Relaxed structures from a DFT study of an O vacancy near the interface of HfO2 on GaN(0001)

They can include metastable forms and reference structures, such as a clean host or a free molecule. Learned potentials proposed many of the starting structures, and made any amorphous part.

A periodic cell (Ga150H8Hf72N150O145), relaxed in HSE06:
525
Lattice="11.037 11.47 0 -11.92 11.47 0 0.3635 -0.1144 23.3649" pbc="T T T"
N -2.529 2.6 0.091
N 2.567 3.978 0.116
N -6.586 6.381 0.123
N 4.887 6.391 0.13
N 1.839 7.024 0.148
N -1.226 7.868 0.1
N -10.484 10.252 0.116
N 0.995 10.252 0.117
N -5.195 11.888 0.076
N 6.279 11.891 0.087
N -2.966 14.071 0.09
N -6.145 14.859 0.078
N 5.336 14.85 0.086
N 2.125 15.446 0.114
N -1.67 19.34 0.1
N 0.576 1.591 0.185
N -0.504 4.723 0.156
N -4.48 8.629 0.206
N 6.999 8.633 0.21
N -7.312 9.342 0.215
N 4.165 9.345 0.219
N 0.131 13.059 0.193
N -0.943 16.19 0.155
N 1.396 18.493 0.151
N -3.469 5.635 0.276
N -2.146 10.923 0.328
N 9.331 10.925 0.333
N -3.912 17.106 0.275
N 3.226 12.449 0.367
N -8.253 12.45 0.358
Ga 4.37 4.575 0.722
Ga 0.556 8.427 0.705
Ga -2.66 9.075 0.721
Ga 3.928 16.038 0.727
Ga 0.113 19.898 0.705
Ga -3.101 20.546 0.727
Ga -0.746 2.911 0.822
Ga 1.26 5.261 0.802
Ga -1.645 6.107 0.832
Ga -5.639 10.071 0.838
Ga 5.839 10.075 0.845
Ga -8.679 10.595 0.762
Ga 2.797 10.596 0.768
Ga -3.432 12.314 0.788
Ga 8.044 12.314 0.792
Ga -1.185 14.38 0.827
Ga -4.372 15.257 0.779
Ga 7.107 15.257 0.785
Ga 0.819 16.729 0.804
Ga -2.086 17.575 0.828
Ga 3.553 7.611 0.899
Ga -6.525 13.1 0.856
Ga 4.95 13.096 0.872
Ga -9.671 13.674 0.9
Ga 1.805 13.671 0.901
Ga 3.116 19.08 0.892
Ga -4.847 6.857 0.95
Ga -11.812 11.388 0.988
Ga -0.335 11.385 0.989
Ga -5.289 18.329 0.95
N 4.443 4.576 2.723
N 0.513 8.392 2.71
N -2.596 9.135 2.724
N 4.001 16.045 2.724
N 0.072 19.863 2.709
N -3.038 20.605 2.727
N -0.8 3.002 2.793
N -3.903 3.815 2.758
N 1.356 5.318 2.766
N -1.702 6.101 2.785
N 3.577 7.622 2.825
N -5.651 9.976 2.795
N 5.826 9.976 2.8
N -8.748 10.668 2.757
N 2.73 10.667 2.762
N -3.451 12.232 2.753
N 8.028 12.232 2.757
N -6.539 13.012 2.793
N 4.938 13.011 2.804
N -9.65 13.728 2.834
N 1.828 13.728 2.836
N -1.242 14.472 2.796
N -4.345 15.285 2.754
N 0.915 16.787 2.767
N -2.143 17.571 2.783
N 3.136 19.09 2.82
N -4.814 6.856 2.852
N -0.374 11.414 2.886
N -5.255 18.326 2.853
N -0.815 22.886 2.885
Ga -2.576 2.535 3.411
Ga 2.696 4.06 3.404
Ga -0.394 4.801 3.413
Ga -3.458 5.588 3.431
Ga 4.888 6.335 3.431
Ga 1.796 7.105 3.402
Ga -1.254 7.895 3.383
Ga -4.347 8.666 3.411
Ga 7.131 8.666 3.413
Ga -7.42 9.419 3.401
Ga 4.058 9.419 3.407
Ga -10.495 10.14 3.423
Ga 0.982 10.139 3.426
Ga -2.169 10.911 3.412
Ga 9.31 10.912 3.412
Ga -5.209 11.743 3.424
Ga 6.271 11.743 3.429
Ga -8.307 12.449 3.403
Ga 3.169 12.449 3.409
Ga -3.018 14.005 3.41
Ga -6.124 14.805 3.391
Ga 5.355 14.805 3.396
Ga 2.254 15.529 3.406
Ga -0.836 16.271 3.414
Ga -3.9 17.057 3.43
Ga 4.446 17.805 3.43
Ga 1.355 18.575 3.399
Ga -1.695 19.364 3.383
Ga 0.506 1.748 3.464
Ga 0.063 13.217 3.465
N -6.114 14.779 5.348
N 0.499 1.761 5.404
N 2.707 4.064 5.365
N -0.387 4.817 5.378
N -3.465 5.593 5.383
N 4.911 6.353 5.378
N 1.813 7.111 5.367
N -1.261 7.886 5.356
N -4.346 8.648 5.368
N 7.132 8.648 5.37
N -7.43 9.404 5.361
N 4.048 9.405 5.365
N 0.955 10.158 5.382
N -2.153 10.925 5.367
N 9.326 10.926 5.368
N -5.217 11.709 5.368
N 6.262 11.709 5.372
N -8.315 12.459 5.356
N 3.163 12.459 5.36
N 0.058 13.23 5.406
N -3.02 13.997 5.375
N 8.459 13.997 5.376
N 5.364 14.78 5.352
N 2.265 15.534 5.366
N -0.828 16.287 5.379
N -3.907 17.062 5.382
N 4.47 17.823 5.376
N 1.372 18.581 5.364
N -1.703 19.355 5.355
N 0.513 21.628 5.379
Ga 2.278 2.268 5.98
Ga -0.818 3.042 6.032
Ga 4.476 4.571 5.99
Ga 1.377 5.331 6.008
Ga -1.698 6.106 6.01
Ga -4.8 6.871 6.006
Ga 6.68 6.87 6.007
Ga 3.582 7.628 5.999
Ga 0.495 8.381 6.018
Ga -2.586 9.149 6.022
Ga 8.892 9.149 6.021
Ga -5.669 9.921 5.998
Ga 5.81 9.92 6.001
Ga -8.755 10.675 5.992
Ga 2.724 10.675 5.997
Ga -0.383 11.435 5.996
Ga 11.095 11.436 5.995
Ga -3.457 12.208 6.012
Ga 8.022 12.208 6.013
Ga -6.546 12.982 5.968
Ga 4.932 12.982 5.97
Ga 1.836 13.738 5.983
Ga -1.26 14.511 6.033
Ga -4.345 15.274 5.995
Ga 7.134 15.275 5.996
Ga 4.034 16.043 5.991
Ga 0.936 16.801 6.008
Ga -2.139 17.575 6.011
Ga 3.141 19.098 5.997
Ga 0.053 19.851 6.015
N 2.279 2.269 7.927
N 4.488 4.571 7.935
N -5.676 9.912 7.949
N -8.762 10.677 7.94
N 2.718 10.677 7.945
N 11.094 11.454 7.95
N -6.536 12.965 7.909
N 4.942 12.965 7.91
N 1.839 13.74 7.929
N -4.335 15.268 7.949
N 7.142 15.27 7.949
N 4.047 16.043 7.934
N -0.809 3.049 8.007
N 1.379 5.334 7.977
N -1.703 6.104 7.975
N -4.804 6.875 7.968
N 6.676 6.874 7.969
N 3.579 7.626 7.963
N 0.486 8.383 7.978
N -2.587 9.156 7.981
N 8.891 9.156 7.98
N 5.803 9.912 7.951
N -0.383 11.453 7.95
N -3.454 12.194 7.967
N 8.025 12.195 7.967
N -1.251 14.516 8.007
N 0.938 16.802 7.977
N -2.145 17.572 7.975
N 3.137 19.096 7.96
N 0.044 19.853 7.974
Ga 2.727 4.048 8.544
Ga -8.302 12.47 8.533
Ga 3.178 12.471 8.537
Ga -6.114 14.744 8.533
Ga 5.363 14.745 8.532
Ga 2.288 15.519 8.547
Ga 0.53 1.752 8.592
Ga -0.386 4.848 8.638
Ga -3.477 5.597 8.582
Ga 4.905 6.355 8.593
Ga 1.819 7.121 8.606
Ga -1.283 7.882 8.645
Ga -4.354 8.662 8.633
Ga 7.125 8.661 8.633
Ga -7.436 9.409 8.59
Ga 4.044 9.41 8.594
Ga 0.942 10.183 8.563
Ga -2.125 10.929 8.636
Ga 9.352 10.929 8.636
Ga -5.23 11.686 8.582
Ga 6.249 11.687 8.584
Ga 0.092 13.221 8.592
Ga -3.029 13.974 8.583
Ga 8.45 13.976 8.581
Ga -0.826 16.316 8.637
Ga -3.918 17.064 8.584
Ga 4.464 17.826 8.594
Ga 1.376 18.59 8.603
Ga -1.725 19.352 8.642
Ga 0.499 21.653 8.56
N 2.76 4.037 10.481
N -3.501 5.59 10.532
N -7.454 9.416 10.546
N 0.938 10.198 10.499
N -5.223 11.67 10.528
N 6.258 11.671 10.53
N -8.281 12.478 10.457
N 3.201 12.48 10.461
N -6.107 14.724 10.46
N 5.369 14.724 10.457
N 2.326 15.509 10.485
N -3.942 17.055 10.535
N 0.491 21.669 10.495
N 0.56 1.768 10.569
N 4.878 6.354 10.561
N 1.798 7.117 10.591
N -1.291 7.881 10.605
N -4.365 8.675 10.586
N 7.113 8.674 10.586
N 4.03 9.416 10.551
N -2.099 10.936 10.601
N 9.374 10.938 10.601
N 0.126 13.235 10.566
N -3.029 13.951 10.556
N 8.448 13.956 10.552
N -0.816 16.325 10.649
N 4.438 17.826 10.562
N 1.353 18.586 10.586
N -1.734 19.351 10.6
N -0.377 4.859 10.651
Ga 7.102 15.257 11.043
Ga 2.367 2.267 11.121
Ga -0.81 3.032 11.072
Ga 4.523 4.527 11.116
Ga 1.466 5.28 11.133
Ga -4.812 6.893 11.149
Ga 6.666 6.891 11.146
Ga 0.469 8.45 11.118
Ga -8.775 10.718 11.08
Ga 2.708 10.72 11.083
Ga 1.929 13.739 11.127
Ga -1.246 14.495 11.072
Ga -4.373 15.252 11.053
Ga 4.089 16 11.124
Ga 1.026 16.749 11.132
Ga 0.025 19.92 11.115
Ga 3.566 7.656 11.189
Ga 11.134 11.451 11.247
Ga -3.48 12.134 11.165
Ga 7.998 12.143 11.165
Ga -6.528 12.959 11.157
Ga 4.953 12.961 11.16
Ga 3.12 19.125 11.183
Ga -1.781 6.123 11.299
Ga -2.601 9.161 11.336
Ga 8.877 9.16 11.335
Ga -5.712 9.937 11.264
Ga 5.772 9.939 11.266
Ga -0.338 11.452 11.25
Ga -2.218 17.591 11.294
O -0.896 2.811 12.927
O 2.057 5.272 12.948
H -2.627 9.254 12.892
H 8.85 9.257 12.89
O -8.984 11.027 12.864
O 2.514 11.033 12.866
O -1.32 14.252 12.92
O -4.408 15.143 12.924
O 7.056 15.153 12.908
O -7.131 15.692 12.944
O 1.619 16.74 12.945
O 2.493 2.392 13.015
O -5.065 6.883 12.995
O 6.403 6.885 12.989
O 0.639 8.63 12.991
O -6.567 12.746 12.958
O 4.924 12.749 12.962
O 2.063 13.873 13.022
O 4.383 15.711 12.955
O 0.189 20.099 12.987
O 0.323 0.09 13.119
O -2.23 6.246 13.075
O 3.396 7.864 13.077
O -5.848 9.91 13.118
O 5.653 9.921 13.128
O -0.097 11.557 13.121
O -3.611 12.066 13.089
O 7.86 12.101 13.091
O -2.65 17.714 13.069
O 2.943 19.323 13.069
Hf 1.542 7.052 13.891
Hf -3.105 13.926 13.894
Hf 8.355 13.959 13.899
Hf 1.09 18.518 13.889
Hf 0.693 1.939 13.971
Hf 0.259 13.401 13.991
Hf -5.02 5.103 14.107
Hf -5.494 16.557 14.087
Hf -6.347 8.034 14.175
Hf 5.144 8.034 14.186
Hf -7.998 12.284 14.168
Hf 3.483 12.301 14.176
Hf 3.338 4.34 14.34
Hf -10.262 10.206 14.331
Hf 1.237 10.208 14.331
Hf 2.909 15.819 14.335
O 4.7 6.029 14.618
Hf -4.574 11.048 14.628
Hf 6.877 11.089 14.615
O 4.279 17.498 14.63
O -0.041 5.992 14.686
O -0.477 17.452 14.689
O -2.62 4.15 15.046
Hf -2.041 6.202 15.011
O -4.674 8.993 14.959
O 6.812 9.011 14.988
O -2.918 15.556 15.043
Hf -2.488 17.651 15.004
O -10.058 12.284 15.147
O 1.459 12.284 15.142
O 1.48 3.419 15.184
O -8.412 10.46 15.176
O 3.092 10.453 15.168
O 1.051 14.882 15.209
O -1.036 1.878 15.362
O 2.414 5.92 15.425
O -1.46 13.287 15.355
O 1.98 17.391 15.416
O 1.446 8.289 15.475
O -4.166 13.17 15.506
O 7.298 13.194 15.507
O -7.944 13.98 15.453
O 3.551 14.016 15.462
O 0.987 19.761 15.469
O -6.331 11.818 15.554
O 5.133 11.858 15.552
O -4.485 17.741 15.555
O -4.039 6.454 15.677
O -0.146 10.177 15.789
O -5.901 15.543 15.775
O 5.61 15.592 15.8
O -0.606 21.644 15.792
O -2.962 10.693 15.896
O 8.535 10.747 15.867
O -7.214 8.373 16.092
O 4.29 8.373 16.115
O -1.764 7.942 16.221
O -2.234 19.413 16.22
Hf 0.703 4.947 16.323
Hf 0.261 16.423 16.329
Hf -3.686 8.692 16.652
Hf 7.841 8.874 16.666
Hf -1.248 11.622 16.67
Hf 10.274 11.667 16.671
Hf -5.893 13.672 16.694
Hf 5.572 13.705 16.71
O -1.492 5.253 16.831
Hf -2.119 3.148 16.891
Hf -7.292 10.369 16.859
Hf 4.194 10.387 16.861
Hf -2.539 14.606 16.888
O -1.94 16.736 16.859
Hf 2.999 7.11 17.014
Hf -9.386 13.67 17.043
Hf 2.533 18.587 17.011
Hf 2.078 13.687 17.053
Hf 0.012 8.592 17.156
O -5.268 10.012 17.161
O 6.231 10.158 17.152
Hf -0.447 20.061 17.158
O 2.453 4.332 17.331
O 4.663 5.85 17.322
O 2.011 15.845 17.36
Hf -5.235 16.917 17.414
O 4.245 17.388 17.353
O 0.838 1.224 17.547
Hf -4.782 5.47 17.451
O 0.721 6.585 17.513
O 0.395 12.677 17.533
O 0.295 18.075 17.494
O -0.105 3.632 17.628
O -4.373 14.906 17.569
O 7.105 14.906 17.601
O -0.536 15.08 17.609
O -8.387 11.966 17.716
O 3.109 11.99 17.708
O 6.927 7.49 17.885
O 2.072 8.877 17.867
O 1.625 20.362 17.86
O -2.119 12.911 18.027
O 9.359 12.926 18.026
O -7.494 14.256 18.113
O 3.983 14.298 18.116
O -0.831 10.192 18.178
O -1.299 21.677 18.174
O -5.798 12.321 18.308
O 5.672 12.384 18.348
O -3.264 9.491 18.633
O 8.196 9.57 18.675
Hf 3.832 4.698 18.801
Hf -1.083 5.619 18.843
O -3.076 5.827 18.763
Hf 3.407 16.213 18.805
O -3.512 17.253 18.83
O 4.417 9.843 18.855
O -7.081 9.867 18.869
Hf -1.546 17.087 18.861
O 3.07 6.687 19.079
O -1.042 7.637 19.129
Hf -5.082 10.501 19.146
O 2.612 18.183 19.084
O -1.476 19.113 19.116
Hf 0.04 2.274 19.196
Hf 6.377 10.559 19.174
Hf -0.396 13.715 19.184
O -6.05 16.279 19.239
O 2.092 2.789 19.33
O 1.672 14.203 19.316
O 5.439 16.311 19.259
O -1.415 3.738 19.644
Hf -7.56 12.545 19.615
Hf 3.901 12.613 19.618
O -1.837 15.189 19.644
Hf -3.532 7.576 19.704
Hf -8.63 8.904 19.723
Hf 2.852 8.912 19.726
Hf -4.019 19.049 19.716
Hf -1.82 10.445 19.934
Hf 9.651 10.471 19.947
O -0.066 0.556 20.296
O -0.524 12.02 20.308
O -5.036 8.868 20.412
O 6.435 8.899 20.435
O -9.135 10.689 20.379
O 2.346 10.698 20.369
O -3.548 11.593 20.393
O 7.925 11.629 20.432
O -6.171 11.486 20.732
O 5.283 11.525 20.741
O -6.345 13.926 20.686
O 5.116 13.966 20.701
O 1.345 5.12 20.818
O 0.913 16.584 20.793
O 3.905 4.674 20.95
O 1.364 7.876 20.855
O 0.912 19.357 20.865
O -2.423 8.757 21.004
O 3.463 16.167 20.952
O -2.88 20.2 20.989
O -1.429 5.9 21.054
O -7.475 7.913 21.135
O 4.005 7.917 21.131
Hf -5.751 15.836 21.147
O -1.858 17.364 21.071
O -4.582 6.435 21.184
O -0.29 9.85 21.227
Hf 5.719 15.87 21.175
O -5.043 17.909 21.179
O -0.763 21.331 21.246
O 0.176 2.839 21.293
Hf -0.629 7.821 21.3
O -8.964 12.942 21.295
O 2.515 12.946 21.319
O -0.247 14.302 21.292
O -3.974 14.852 21.272
O 7.495 14.875 21.284
Hf -1.081 19.293 21.299
Hf 2.127 3.332 21.434
Hf 2.652 6.423 21.443
Hf 1.693 14.805 21.433
Hf 2.198 17.9 21.447
Hf -4.798 12.766 21.475
Hf 6.662 12.802 21.499
Hf -10.479 11.407 21.612
Hf 1 11.406 21.611
Hf -1.486 3.931 21.679
Hf -1.914 15.387 21.677
Hf -5.686 7.998 22.056
Hf 5.78 8.01 22.071
H -3.213 5.76 22.652
H -1.681 10.809 22.683
H 9.799 10.809 22.689
H -7.948 12.443 22.707
H 3.534 12.44 22.716
H -3.653 17.227 22.65
